slab model of the tetragonal HfO2 (112) surface (P42/nmc, free-standing, 8 cation layers), indexed on a 3.6 × 3.6 × 5.2 Å cell, at +3% biaxial strain, bare; HSE06 on r²SCAN+rVV10 geometries (remark: not checked against measurements; the film left that phase as it relaxed, and what it became depends on the search); slab excess energy over the equally strained bulk, divided by the combined area of both faces: 1.049 J/m^2; ΔE vs. unstrained bulk m-phase (P21/c): 511.4 meV per cation; magnitude of the vacuum-level step across the film: 0.00 eV